Calculated properties

* (100) surface of β-ZrF4, top Zr atom (originally bonded to 6 F) carrying 3 dmae (the surface has 3 F fewer; dmae = 2-dimethylaminoethoxide), cell area 1.54 nm²: r2SCAN+rVV10 (remark: a state may be metastable) Bader atomic charge of Zr 2.76 e, total Bader charge on the ligands -1.53 e, outward shift of the Zr atom 0.32 Å, shortest surface bond of the Zr atom 2.10 Å, CN of Zr to the surface (remaining bonds, excluding ligands) 4